| Crystal | Symmetry | Theory | Magnetization M [μ_B/atom] |
|---|---|---|---|
| Bi$_{2}$MnAlO$_{6}$ | P4/mmm, tetragonal | vdW-DF2 | 0.38 |